DFT results

Zn on Al's site next to a vacancy of N in wurtzite AlN [P63mc] (charge -1, spin 1/2, about Cs symmetry, nucleus: Zn with 3 N at 2.03 to 2.09 Å, part of the defect, 2.86 Å from the atom with the most spin) was studied in PBEsol on HSE06 geometries (remark: the isotropic part lacks core polarization), where its ⁶⁷Zn Fermi contact parameter a equals 70.3 MHz and its axial hyperfine parameter b(⁶⁷Zn) (where A∥ = a + 2b) equals 4.35 MHz.
The reaction H2O → OH* + H* (dissociative adsorption) on clean m-HfO₂(1̄11) (A_cell = 1.31 nm²) was studied in r2SCAN+rVV10, where its change in the supercell's outward dipole moment upon forming the adsorbed products from the surface before the step equals 0.06 e Å.
Within r2SCAN+rVV10 on rescaled rev-vdW-DF2 geometries, subsurface interstitial H under the Si/Ti-terminated C54-TiSi2(131) surface (axes a < b < c, the most weakly bound atom of an adsorbed layer of 9.5 H atoms/nm² (7 per cell), with the others left on the surface, most stable site 2.15 to 4.3 Å deep) (remark: the same calculation in rev-vdW-DF2 missed its lab check on pure metals) is found to have an energy relative to adsorbed H of 0.76 eV.
Ti at the Σ7 (321)[-111] symmetric tilt grain boundary in fcc Ir (1.21 solute atoms per nm²) was studied in RPBE (remark: the same calculation in r2SCAN missed its lab check; the solute's site lies off the boundary plane), where its segregation energy at the most stable site, relative to the most stable site in bulk Ir (negative = bound) equals -0.04 eV.
The etch step (*O)3Si(OSi(CH3)3) + HCl(g) → (*O)3SiCl + Si(CH3)3(OH)(g) (HCl replacing OSi(CH3)3) on trimethylsilylated amorphous SiO₂ (2.1 OSi(CH3)3 nm⁻², 2.1 OH nm⁻²) (at the silicon atom originally bound to oxygen at 1.59, 1.61, 1.65 and 1.65 Å, with the 1.59 Å bond being cleaved, 1.45 nm² slab model) was studied in r2SCAN+rVV10 (remark: this method missed its lab check on barriers; a higher saddle may lie on the way; one patch of a glass that a learned potential made; one site of one small amorphous model; the saddle covers only a later part of the step), where its activation energy from the adsorbed state equals 1.36 eV and its transition-state energy relative to the separated reactants equals 0.96 eV.
Within r2SCAN ΔSCF, In₂O₃ in the amorphous state (free of defects) (remark: such values missed their lab check; a learned potential made the glass) is found to have a change in mean BE difference (O 1s minus In 3d) relative to crystalline In₂O₃, 7-sample quench average of -0.12 eV, a change in the mean O 1s − In 3d binding-energy difference relative to crystalline In₂O₃, lowest of 7 quenched samples of -0.15 eV, a change in mean BE difference (O 1s minus In 3d) relative to crystalline In₂O₃, upper extreme of 7 quenched samples of -0.07 eV and a 1σ spread of the change in the mean binding energy difference (O 1s − In 3d) across 7 quenched samples of 0.03 eV.
the reaction Ti(N(CH3)2)3(Cp)* + H* → Ti(N(CH3)2)3* + CpH* on Si-terminated TiSi(210) (axes b < c < a) was studied in rev-vdW-DF2 (remark: this method missed its lab check; the path may rise further; a lower path, on which other bonds change too, may exist; an H atom lies under the surface at this top, so a lower path may exist; only an estimate, as no saddle converged), where its energy barrier measured from the isolated adsorbed reactants equals 0.89 eV.
A C atom (bonded to N and 2 C, and to La of the surface) of intact adsorbed aniline on bare hexagonal La₂O₃(0001) surface (adsorbate coverage of 0.83 per nm²) was studied in r2SCAN on r2SCAN+rVV10 geometries (remark: a little less sure, as it converged slowly), where its final-state Bader charge of C, including the core-hole charge equals -0.82 e and its number of electrons gained by the adsorbate on core-hole formation from Bader analysis, which overestimates the charge transfer equals 0.16.